Simulation summary

compound & case & functional & La 6s share of the extra electron's orbital in the relaxed anion [%] & La 5d share of the extra electron's orbital in the relaxed anion [%] & share of the extra electron's orbital in the relaxed anion that lies outside the free atoms' occupied shells [%] & root-mean-square radius of the extra electron's orbital in the relaxed anion [Å] \\
\hline
gaseous LaEt2(OH) & name: diethyl(hydroxo)lanthanum & ωB97M-V//ωB97X-D3(BJ) & 44 & 20 & 33 & 3.3 \\